[HSE06 ΔSCF on r²SCAN+rVV10 geometries] clean β-Si3N4(10-10) surface, surface N atom (bonded to 3 Si; 2.0 Å below the adsorbate-free surface's top heavy atom; N-Si 1.73 to 1.77 Å) beside reacted HfCl4 (split into Cl2Hf (on N and Si) and 2 × Cl (on Si)), surface coverage 0.76 nm⁻² (remark: its lab check passed, but had no case like this; other products may be lower): N 1s BE (vs. E_vac of the adsorbate-free surface, one-point calibration to experiment) = 403.64 eV, N 1s core-level shift with respect to the substrate line = 0.05 eV
[PBEsol ΔSCF on r²SCAN+rVV10 geometries] α-cristobalite SiO2(101) with 4.9 Q³ silanols/nm², N atom (in C12H34HfN4; bonded to H, 2 C and Hf; donating an H bond to O; N-C 1.48 to 1.49 Å, N-Hf 2.41 Å) of reacted Hf(NEtMe)4 (turned into C12H34HfN4 (with H2 from the slab, on O)), surface coverage 0.61 nm⁻² (remark: its lab check passed, but had no case like this; other products may be lower): N 1s BE (vs. E_vac of the adsorbate-free surface, one-point calibration to experiment) = 405.72 eV
[PBEsol ΔSCF on r²SCAN+rVV10 geometries] AlN(0001) with three NH2 and one NH3 per four outermost Al atoms, one on each, surface N atom (bonded to 2 H and Al, and to B of the adsorbate; donating 3 H bonds to N; 0.2 Å above the adsorbate-free surface's top heavy atom) beside intact adsorbed BCl3, surface coverage 1.00 nm⁻² (remark: its lab check passed, but had no case like this; the slab has an unscreened polarization field; the slab's own field lowers the top's lines by roughly 0.55 eV against the substrate's): N 1s BE (vs. E_vac of the adsorbate-free surface, one-point calibration to experiment) = 402.67 eV, N 1s core-level shift with respect to the substrate line = 1.83 eV
[r²SCAN ΔSCF on r²SCAN+rVV10 geometries] non-crystalline Al2O3 carrying 7.2 OH per nm² of surface, N atom (bonded to 2 C and Si) of intact adsorbed SiH2(NMe2)2, surface coverage 0.90 nm⁻² (remark: its lab check passed, but had no case like this; one small patch, and a learned potential made the glass; the surface is metastable, as it has a lower form): N 1s BE (vs. E_vac of the adsorbate-free surface, one-point calibration to experiment) = 404.35 eV